r2SCAN run on BaNiSn3 (I4mm) finished: ρ_ph(300 K) along the best-conducting direction (r2SCAN) = 18.49 μΩ·cm, r2SCAN electrical resistivity anisotropy ratio (max/min) = 1.44, ρ_ph(77 K) from Ziman's formula with r2SCAN = 4.00 μΩ·cm, temperature coefficient of the phonon-limited resistivity at 300 K in r2SCAN = 0.348 % per K, electron transport lifetime τ_tr at 300 K (Drude model, r2SCAN) = 13.5 fs, r2SCAN plasma frequency = 4.19 eV
r2SCAN run on As2Zr (P4/nmm, #129) finished: ρ_ph(300 K) along the best-conducting direction (r2SCAN) = 17.81 μΩ·cm, r2SCAN electrical resistivity anisotropy ratio (max/min) = 5.61, ρ_ph(77 K) from Ziman's formula with r2SCAN = 3.74 μΩ·cm, temperature coefficient of the phonon-limited resistivity at 300 K in r2SCAN = 0.36 % per K, electron transport lifetime τ_tr at 300 K (Drude model, r2SCAN) = 7.2 fs, r2SCAN plasma frequency = 5.27 eV
r2SCAN run on TaNbC2 (P63/mmc) finished: ρ_ph(300 K) along the best-conducting direction (r2SCAN) = 38.89 μΩ·cm, r2SCAN electrical resistivity anisotropy ratio (max/min) = 1.18, ρ_ph(77 K) from Ziman's formula with r2SCAN = 5.63 μΩ·cm, temperature coefficient of the phonon-limited resistivity at 300 K in r2SCAN = 0.41 % per K, electron momentum relaxation time at 300 K (Drude model) = 8.5 fs, r2SCAN plasma frequency = 3.64 eV
r2SCAN run on CaLuTe2 (R-3m, #166) finished: ρ_ph(300 K) along the best-conducting direction (r2SCAN) = 27.22 μΩ·cm, r2SCAN electrical resistivity anisotropy ratio (max/min) = 1.48, ρ_ph(77 K) from Ziman's formula with r2SCAN = 6.40 μΩ·cm, temperature coefficient of the phonon-limited resistivity at 300 K in r2SCAN = 0.34 % per K, electron momentum relaxation time at 300 K (Drude model) = 9.2 fs, r2SCAN plasma frequency = 4.17 eV
r2SCAN run on ScTi3CN3 (Pm-3m) finished: ρ_ph(300 K) along the best-conducting direction (r2SCAN) = 16.21 μΩ·cm, r2SCAN electrical resistivity anisotropy ratio (max/min) = 1, ρ_ph(77 K) from Ziman's formula with r2SCAN = 0.82 μΩ·cm, temperature coefficient of the phonon-limited resistivity at 300 K = 0.48 % per K, electron transport lifetime τ_tr at 300 K (Drude model, r2SCAN) = 9.5 fs, r2SCAN plasma frequency = 5.64 eV
r2SCAN run on B2Th (P6/mmm, #191) finished: ρ_ph(300 K) along the best-conducting direction (r2SCAN) = 12.66 μΩ·cm, r2SCAN electrical resistivity anisotropy ratio (max/min) = 1.16, ρ_ph(77 K) from Ziman's formula with r2SCAN = 1.42 μΩ·cm, temperature coefficient of the phonon-limited resistivity at 300 K in r2SCAN = 0.461 % per K, electron momentum relaxation time at 300 K (Drude model) = 17.4 fs, r2SCAN plasma frequency = 4.49 eV
r2SCAN run on AsNZr2 (P6_3/mmc, #194) finished: ρ_ph(300 K) along the best-conducting direction (r2SCAN) = 20.17 μΩ·cm, r2SCAN electrical resistivity anisotropy ratio (max/min) = 1.4, ρ_ph(77 K) from Ziman's formula with r2SCAN = 2.11 μΩ·cm, temperature coefficient of the phonon-limited resistivity at 300 K in r2SCAN = 0.416 % per K, electron momentum relaxation time at 300 K (Drude model) = 23.2 fs, r2SCAN plasma frequency = 3.08 eV
r2SCAN run on L21 AlHfNi2 finished: ρ_ph(300 K) along the best-conducting direction (r2SCAN) = 36.38 μΩ·cm, r2SCAN electrical resistivity anisotropy ratio (max/min) = 1, ρ_ph(77 K) from Ziman's formula with r2SCAN = 7.19 μΩ·cm, temperature coefficient of the phonon-limited resistivity at 300 K in r2SCAN = 0.349 % per K, electron transport lifetime τ_tr at 300 K (Drude model, r2SCAN) = 5.9 fs, r2SCAN plasma frequency = 4.76 eV